Crystal & Space group & Case & Theory & Result \\
\hline
ordered Cs$_{0.2}$Li$_{0.8}$Cl & P4/nmm, no. 129 & - & DFT (PBE) & formation energy -1.87 eV/atom \\
Na$_{2}$LiSn & R$\bar{3}$m, no. 166 & - & r2SCAN meta-GGA & formation energy -0.19 eV/atom \\
La$_{2}$YbO$_{4}$I & P4/mmm, no. 123 & U: 5, valence: 3 & r²SCAN+U, with Yb³⁺ and U = 5 eV & position of the highest filled 4f level by r2SCAN+U -3.7 eV; position of the lowest empty 4f level by r2SCAN+U 2.5 eV \\
SbI$_{3}$Br$_{2}$Cl$_{6}$ & P$\bar{1}$, no. 2 & - & optB86b-vdW & net magnetic moment 0.00 μB/atom \\
Ta$_{2}$IrB$_{6}$ & P$\bar{6}$m2, no. 187 & - & DFT (PBE) & volume 9.7 Å³/atom \\
Y$_{2}$Mg$_{3}$PdSb$_{4}$ & P$\bar{3}$m1, no. 164 & - & HSE06 hybrid DFT & calculated band gap 0.50 eV \\
Gd$_{2}$Rh$_{3}$Si$_{5}$ & Ibam, no. 72 & - & r2SCAN meta-GGA & formation energy -1.00 eV/atom \\
K2PtH6 & Fm-3m & - & r2SCAN meta-GGA & density 3.47 g/cm³; energy above competing phases -102 meV/atom; cohesive energy 2.86 eV/atom \\
Be3BC & Cmcm & no spin & r2SCAN meta-GGA & formation energy -0.10 eV/atom \\
NaAg$_{3}$F$_{4}$ & Pm$\bar{3}$m, no. 221 & - & HSE06 hybrid DFT & calculated least direct gap 3.07 eV \\
UPtAs & F$\bar{4}$3m, no. 216 & - & r2SCAN meta-GGA & density 12.25 g/cm³; cohesive energy 5.54 eV/atom; states at Fermi level 0.099 per eV per atom \\
TaTeSe & P63mc & - & optB86b-vdW & calculated band gap 0.00 eV \\